DFT results

[r²SCAN] C1 Hf1 Zr1 in Imma: bulk modulus B0 = 142 GPa
[r²SCAN] C1 Co2 in Pnnm: bulk modulus B0 = 246 GPa
[r²SCAN] Ru3 Ta1 in P-6m2: bulk modulus B0 = 284 GPa
[r2SCAN+rVV10] Ag1 Rb2 S4 V1 in Fddd: bulk modulus B0 = 21 GPa
[r²SCAN] TiPd in P4/nmm, no spin: bulk modulus B0 = 154 GPa
[r2SCAN+rVV10] Ca2 La1 O6 Ru1 in Pc: bulk modulus B0 = 145 GPa
[r²SCAN] Ba1 O3 Si1 in P2₁/c: bulk modulus B0 = 74 GPa
[r2SCAN+U+rVV10] As2 Cu1 O6 in C2/m: bulk modulus B0 = 171 GPa